DFT results

With DFT-PBEsol, we obtain for BeZnGe₂N₄ (space group Aem2) (remark: doubtful: it relaxed to a cell whose proportions differ from the given one's by over 8%) an energy difference ΔE with respect to the I-4 ordered configuration of 50.36 meV atom⁻¹.

Calculations on BeZnSiGeAs4 (space group C2) (C2 order) with DFT (LDA) (remark: doubtful: it includes the strain energy of another functional's geometry) yield an energy difference ΔE with respect to the I-4 ordered configuration of -1.451 meV atom⁻¹.

With TM, we obtain for BeHgPbSe4 (space group Aem2) (remark: doubtful: it includes the strain energy of another functional's geometry) an energy difference ΔE with respect to the I-4 ordered configuration of 29.27 meV atom⁻¹.

Calculations on Li2TlGaSe4 (space group Ama2) with CAM-B3LYP (remark: doubtful: it includes the strain energy of another functional's geometry) yield an energy difference ΔE with respect to the I-4 ordered configuration of 40.99 meV atom⁻¹.

With r²SCAN+D3(BJ), we obtain for Al₄Si₂SeS (space group Aem2) (remark: doubtful: it includes the strain energy of another functional's geometry) an energy difference ΔE with respect to the I-4 ordered configuration of 33.65 meV atom⁻¹.